First-principles data

crystal, symmetry, case, functional, remark, result, experimental value
Al2CuNiCo, P3m1, -, DFT (PBEsol), -, density of electronic states g(E) within roughly 0.2 eV on either side of the Fermi level 0.571 states/eV per atom, -
ZnFe3La2Sb4, P-4m2, -, SOGGA, -, atomic volume 20.2 Å3/atom, -
AgInSeTe, R3m, "+2.4% biaxial strain in the (0001) plane, other dimensions held", DFT (PBEsol), doubtful, mean Fermi velocity ⟨v_F⟩ 3.285 10⁵ m/s, -
MoWRuO8, Cm, -1.5% isotropic strain within the (100) plane, DFT-LDA, -, density of electronic states g(E) within roughly 0.4 eV on either side of the Fermi level 0.235 states/eV per atom, -
TiNb8, I4/mmm, -, DFT (PBEsol), -, atomic volume 17.4 Å3/atom, -
NiRuMoW, Pmm2, -, DFT (PBEsol), -, atomic volume 13.7 Å3/atom, -
PdCaO3, P6_3mc, -, DFT (PBEsol), -, calculated energy gap 1.45 eV, -
SmB5C, P4mm, +0.5% isotropic strain within the (001) plane, DFT (PBEsol), -, atomic volume 9.6 Å3/atom, -
Ba2Li4Sn2SeS5Te2, Cm, -, DFT (PBEsol), -, theoretical density 4.194 g/cm3; nearest-neighbor distance averaged over all atoms 2.568 Å; unit-cell edge length a 10.25 Å; lattice parameter b 9.578 Å; lattice parameter c 8.344 Å; conventional-cell β 90.65 deg, -
BiAc2Li4Na2Sb3, Cm, -, r2SCAN meta-GGA, -, calculated energy gap 0.72 eV, -
IrY3O, R-3c, -, r2SCAN meta-GGA, -, atomic volume 20.2 Å3/atom, -
Rh5Ta, Cmmm, -0.5% isotropic strain within the (010) plane, r2SCAN meta-GGA, -, unit-cell edge length a 3.830 Å; lattice parameter b 11.55 Å; lattice parameter c 3.843 Å; theoretical density 13.58 g/cm3; nearest-neighbor distance averaged over all atoms 2.686 Å; shortest Rh–X distance (X in the first shell) 2.682 Å, -
FeAg2Se2O6, R-3m, -, PBEsol+DMFT, not the ground state, largest paramagnetic-state d-shell local moment at long times 3.835 μB; maximum instantaneous local moment of a d shell 3.862 μB, -
MgZrNi2, P4/mmm, P4/mmm order with 33% unlike pairs, vdW-DF2, doubtful: it includes the strain energy of another functional's geometry, relative energy E_rel (reference: Fm-3m ordering) 38.84 meV/atom, -
ZrSSe, R3m, -, rev-vdW-DF2, doubtful: the gap is so narrow that the bands may be crossed or inverted, calculated energy gap 0.08 eV, "ZrSSe (P-3m1): band gap 1.46 eV (single crystal, n-type, approximate)"
Cr3Te4, C2/m, -, DFT (PBEsol), -, Cr-site bond distance averaged over the first neighbor shell 2.713 Å, -